Computed values

[PBEsol] PbCoIrO₆ (P-31c, trigonal): density of states within about 0.4 eV of the Fermi level = 0.675 states/eV per atom, energy relative to the P312 order = 0.318 meV/atom
[r2SCAN] InTlHf₂Sc₄ (P4/mmm, tetragonal), -0.75% (001) biaxial strain: density of states within about 0.4 eV of the Fermi level = 0.948 states/eV per atom, energy relative to the unstrained cell = 0.595 meV/atom, mean in-plane stress, positive in tension = -0.499 GPa
[HSE06] Ir₇Ni₂CoFe₂ (Cmm2, orthorhombic): density of states within about 0.4 eV of the Fermi level = 0.551 states/eV per atom, spin polarisation near the Fermi level = 4.28 %, largest spin moment on one atom = 3.568 μB
[PBEsol] GaCu₂AgS₄ (Pmn2₁, orthorhombic), uniaxially strained by -3% along [001]: density of states within about 0.4 eV of the Fermi level = 0.654 states/eV per atom, energy relative to the unstrained cell = 5.269 meV/atom, uniaxial stress, positive in tension = -3.017 GPa
[PBEsol] Au₄AgCu₃Hf₄Mg₄ (P-43m, cubic), at the lattice parameters of Mg₄Hf₄Cu₃AgZn₄ (remark: doubtful): density of states within about 0.4 eV of the Fermi level = 0.437 states/eV per atom
[HSE12+SOC] Ta₅Zr₃N₆ (C2/m, monoclinic), at the lattice parameters of Ta₅Nb₃N₆: density of states within about 0.4 eV of the Fermi level = 0.267 states/eV per atom
[HSE06] InPt₂U (I4/mmm, tetragonal), +3% (001) biaxial strain: density of states within about 0.4 eV of the Fermi level = 0.524 states/eV per atom, largest spin moment on one atom = 1.939 μB
[r²SCAN+D3(BJ)] PdSe2 (Pa-3): density of states within about 0.4 eV of the Fermi level = 0.535 states/eV per atom, shear modulus (Hill average) = 18.40 GPa, Young's modulus (Hill average) = 51.92 GPa, energy relative to the octahedral (1T) structure = 24.43 meV/atom, Poisson's ratio (Hill average) = 0.411, longitudinal speed of sound in a polycrystal = 4.064 km/s